Calculated properties

formula, symmetry, system, functional, remark, result, observed
PtIr3, Cmmm, -, r²SCAN, -, electron-phonon coupling strength λ 0.491; 300 K electron mean free path 5.661 nm, -
LiGa3As2Te2, P-4m2, -, GGA-PBEsol, doubtful, average ε_∞ 10.47; directionally averaged long-wavelength refractive index 3.235, -
BiSbSe2Te, "Cm, #8", -, optB86b-vdW, -, conduction-band effective mass 0.30 m_e, -
NiO, "P42/mmc, #131", -, r²SCAN, -, a 2.789 angstrom; c-axis length 4.960 angstrom; ρ_calc 6.428 g/cm³; mean nearest-neighbour distance 1.866 angstrom; mean O–neighbor distance (4 nearest neighbors) 1.866 angstrom, NiO (Fm-3m): density = 6.72 g/cm³ (298 K)
CaTe, P63/mmc, +1.5% uniaxial strain along [1-100], r²SCAN, -, average lateral strain -0.365 %, -
Zr4C5, "I4/m, #87", -, SCAN, -, electronic density of states near the Fermi level (within about 0.2 eV) 0.423 states/eV per atom, -
ordered LuGaPSb0.5As0.5, "P2, #3", -, GGA-PBEsol, without LO-TO splitting, highest-frequency Γ mode without LO–TO splitting 358 cm^-1, -
Y3CuSnSe7, "P63, #173", -, GGA-PBEsol, -, cell volume per atom 23.3 Å³ per atom, -
RhCu3, P-6m2, -, HISS+SOC, -, electronic density of states near the Fermi level (within about 0.2 eV) 0.331 states/eV per atom; ⟨v_F⟩ 8.743 10⁵ m/s, -
FeF4, "Cmmm, #65", -, r²SCAN+rVV10, not the ground state, cell volume per atom 12.1 Å³ per atom, -
BaSrAuGa, "R3m, #160", -, HSEsol, -, computed band gap 0.00 eV, -
Y2SSe2, "C2/m, #12", -, PET-MAD-S 1.6 (machine-learned potential), -, G_H 32.95 GPa; E_Hill 79.49 GPa; isotropic Poisson ratio (VRH) 0.206; longitudinal wave velocity of the polycrystalline aggregate 4.491 km s⁻¹; polycrystalline transverse sound velocity 2.732 km s⁻¹; Θ_D (elastic) 297.1 K, -